Within r²SCAN+rVV10, the Ba-Pt-Zn compound BaPtZn (space group P63/mmc, #194) is found to have a computed E_gap of 0.00 eV.

Si: silicon with 1 As and 1 B added, and 3 Si removed, structure 5c384b was studied in r²SCAN, where its net change in energy since the start equals -0.52 eV.

Within r²SCAN+rVV10, PbHgF6 (lead mercury fluoride) (space group R-3, #148) is found to have an E_form of -1.93 eV atom⁻¹.

Within r²SCAN, MgZr2N3 (space group Immm) is found to have a mean atomic volume of 11.6 Å^3/atom.